Simulation summary

Q: What does r2SCAN+D3(BJ) give for Si incorporated on the Bi sublattice (Si(Bi)) in tetradymite Bi₂Te₂S (1 in 14)?
A: The total magnetic moment per cell is 1 μB and the largest local spin magnetic moment μ_spin is 0.274 μB.

Q: What does DFT-PBEsol give for a (010)-oriented surface of NiAu₅Cu₆ (space group Cmmm, #65) (11.7 Å film)?
A: The work function Φ is 4.91 eV.

Task: estimate the SevenNet-l3i5 (machine-learned potential) result for a neutral interstitial C atom (Cᵢ) in GdPd₂O₄ (space group I4₁/a, #88) (28-atom cell, from the pure elements).
Answer: ΔE_f 1.19 eV

Task: estimate the DFT-r2SCAN result for a (100)-oriented surface of Ta₂WMo₆ (space group C2/m, #12) (12.2 Å film).
Answer: density of electronic states g(E) within roughly 0.2 eV on either side of the Fermi level 0.624 states/eV per atom

Task: estimate the DFT-HSE06 result for a (001)-oriented surface of Pd₈AuSn₂ (space group C2/m, #12) (12.1 Å film).
Answer: work function Φ 4.61 eV

Q: What does r2SCAN+SOC give for VW₂B₂ (space group P4/mbm, #127)?
A: The density of electronic states g(E) within roughly 0.4 eV on either side of the Fermi level is 0.421 states/eV per atom.

Q: What does DFT-r2SCAN give for a (112̄0)-oriented surface of Ir₂CoPt (space group R3m, #160) (4.0 Å film)?
A: The density of electronic states g(E) within roughly 0.2 eV on either side of the Fermi level is 1.008 states/eV per atom, the spin polarisation in the vicinity of the Fermi level is -18.29 % and the largest local spin magnetic moment μ_spin is 2.226 μB.

Q: What does DFT-HSE06 give for a neutral F monovacancy (V(F)) in Li₂CrO₂F (space group P3̄m1, #164) (24-atom cell) (remark: not the ground state)?
A: The calculated largest eigenvalue gap in the neighborhood of the Fermi level is 2.689 eV, the calculated ε(lowest unoccupied) − ε(highest occupied) is 1.017 eV, the total magnetic moment per cell is 13 μB and the largest local spin magnetic moment μ_spin is 2.620 μB.